Computed values

With r²SCAN, we obtain for Sr4S3 (space group P4/mmm) an energy of formation of -2.1 eV per atom.